First-principles data

According to HISS, an ultrathin sheet of titanium(I) fluoride (space group R-3m, rhombohedral) (1-layer) has a calculated energy band gap of 0.00 eV.
At the HSE06 level, the (010) surface of CaPb2Te3 (space group Immm) (12.8 Å film) shows a calculated energy band gap of 1.86 eV.
According to HSE06, the (100) facet of BiInS2 (space group P21/m, monoclinic) (film 12.5 angstroms in thickness) has a calculated energy band gap of 0.00 eV.
At the HSE06 level, dinickel silicide (space group Fm-3m, cubic) shows a calculated energy band gap of 0.00 eV. In the lab, Ni2Si (Pnma) shows a band gap of 0 eV (metallic, no gap).